Computed values

formula; space group; case; theory; remark; result
MnSbS2Cl; #62; substitutional P on the S site (P_S) (5-fold site), sublattice concentration 1/16; HSE06; not the ground state; "calculated largest energy gap near the Fermi level 1.584 eV; calculated energy separation between the highest filled and lowest empty states 0.245 eV; cell spin magnetic moment 39 μB; largest atomic spin magnetic moment 4.561 μB"
Hf2ZrCo4Si4; #71; -; MACE-MPA-0 (machine-learned potential); -; average volume per atom 14 Å³/atom
TiCu2Al; P2/m; neutral Al-on-Cu antisite (next to 4 Al, 6 Cu and 2 Ti), 36-atom cell, from the pure elements; HSE06; doubtful: it includes the strain energy of another functional's geometry; energy of formation -0.5 eV
TiPd4Al3; #166; -; MACE-MPA-0 (machine-learned potential); -; average volume per atom 15 Å³/atom
gamma-CuMoO4; #2; substitutional Li on the Cu site (Li_Cu) (site 1 of 3), sublattice concentration 1/6; HSE06; doubtful: the run may have ended in a false, metastable or unconverged electronic or spin state; "calculated largest energy gap near the Fermi level 1.876 eV; calculated energy separation between the highest filled and lowest empty states 1.876 eV; cell spin magnetic moment 2 μB"
NbRu3; -; film, in (0001) orientation,, ca. 9 Å thick, outermost ruthenium exchanged for platinum; HSE06; -; E_vac − EF 5.2 eV
HoAgTe2; P-421m; -; HISS; -; largest atomic spin magnetic moment 4.003 μB
Heusler MgNi2Sb (110) surface; -; slab thickness = 10.8 Å; rVV10; -; calculated VBM–CBM gap 0.0 eV
LiVF6 (010) surface; #12; slab thickness = 10.8 Å; PBEsol; -; ionization potential 9.5 eV
NaAlI4; I-4; (100) surface, 10.7 Å film; r2SCAN; -; surface energy 0.0 J/m^2
Ga3AlB4N8; P3m1; Hg substituting for B (site 1 of 4), 25% Hg; r2SCAN; -; "cell spin magnetic moment 1 μB; largest atomic spin magnetic moment 0.858 μB"
RuZn2Si; -; (10-10) film, about 10 Å thick (on the ordered crystal's own axes), with Rh for the outermost Ru; BEEF-vdW; -; E_vac − EF 4.4 eV
Zr3Ti5PN7; #5; well-separated dopants; r2SCAN; -; DOS within ~0.4 eV of EF 0.419 states/eV per atom
Sr2SiO4; #11; -; r2SCAN+D3(BJ); -; average electron effective mass 0.47 m₀
Y2MnGa3 (10-10) surface; #194; slab thickness = 14.3 Å; PBEsol; -; surface energy 1.3 J/m^2
Fe2PdNi5; #55; -; PBEsol; -; average volume per atom 11 Å³/atom
CuAu-ordered CuInS2; P-4m2; Ge substituting for Cu, 1 in 8; PET-OMat-S (machine-learned potential); -; substitution energy 1.6 eV
ordered Ge0.9375Si0.0625; #42; -; r2SCAN; -; "calculated largest energy gap near the Fermi level 0.443 eV; calculated energy separation between the highest filled and lowest empty states 0.443 eV"
GeS2O8; #12; substitutional P on the O site (P_O) (site 2 of 3), sublattice concentration 1/24; PBEsol+D3(BJ); doubtful: it includes the strain energy of another functional's geometry; substitution energy 4.9 eV
La2AgF8; C2/m; -; HISS; -; DOS within ~0.4 eV of EF 0.245 states/eV per atom
Ca2NiC2; P-3m1; (010) surface, 6.6 Å film; HSE06; -; calculated VBM–CBM gap 0.0 eV
NaCl-type InP; -; substitutional Au on the In site (Au_In), sublattice concentration 1/27; PET-OMAD-S (machine-learned potential); -; substitution energy 0.3 eV
ordered Mg0.4Zn0.6Te; #119; neutral Zn-on-Mg antisite (Zn_Mg), supercell size: 30 atoms; r2SCAN; -; "average nearest-neighbor outward relaxation at the defect site -0.110 angstrom; largest host-atom relaxation distance 0.111 angstrom"
Ge2STe; P21/m; (100) surface, 17.3 Å film; HSEsol+SOC; doubtful: the cells may differ in a second way, such as a distortion that only some of them made, so their differences needn't come from the stated change; calculated minimum direct energy gap 1.246 eV